First-principles data

* LaZrZn6 (P-6m2): HISS+SOC calculated bandgap 0.0 eV
* MgPb2I6 (C2/m), uniaxial [010] strain of -1.5%: r2SCAN+D3(BJ) (remark: without LO-TO splitting) highest phonon wavenumber at q = 0 (without LO–TO splitting) 208 cm⁻¹